Calculated properties

[DD-r²SCAN] monoclinic HfO₂ (P2₁/c, #14), bromine on the oxygen site, oxygen site having 3 hafnium neighbours, mean distance 2.08 Å, excess of spin-up over spin-down worth 1 μB at charge +4 and 0 μB at charge +3 (remark: it has rearranged away from the named sites; one charge is never the lowest (negative U)): mass-weighted displacement ΔQ between charge states +4 and +3 = 3.81 amu^½ Å, largest single-atom relaxation between charge states +4 and +3 = 0.19 Å
[HSE] diamond cubic Si (Fd-3m), interstitial Ca, net spin 1 μB at charge +1 and 2 μB at charge 0 (remark: the spin is unsure; depends on the cell's size): mass-weighted displacement ΔQ between charge states +1 and 0 = 0.43 amu^½ Å, largest single-atom relaxation between charge states +1 and 0 = 0.04 Å